According to r2SCAN, Sr2RhPt3In4 [P-4m2] has an imaginary part of the interband dielectric function at 3 eV of 7.2 and an imaginary part of the interband dielectric function at 5 eV of 5.6. At the r²SCAN+rVV10 level, Te2Br (ditellurium bromide) [Cm] shows an occupation n_5s per Te atom of 1.9, an occupied Te 5s band center relative to the valence band maximum of -11.14 eV, an occupation n_5p per Te atom of 3.8, an occupied Te 5p band center relative to the valence band maximum of -3.00 eV, an occupation n_4p per Br atom of 5.4 and an occupied Br 4p band center relative to the valence band maximum of -2.24 eV. According to r²SCAN+U, VO2 (vanadium(IV) oxide) [P-1] has a bulk-to-shear modulus ratio of 1.83, a longitudinal sound velocity of 6.49 km s⁻¹, a shear sound velocity of 3.65 km s⁻¹, an average elastic wave velocity vm of 4.06 km s⁻¹, a Debye temp. of 531 K and a minimum lattice thermal conductivity κ_min of 1.5 W m-1 K-1. Experimentally, VO2 (P21/c) has a Debye temperature of 750 K. At the r2SCAN level, BaAgS2O8 [P-1] shows an avg. spin mag. moment per Ag (own + induced) of 1 μ_B.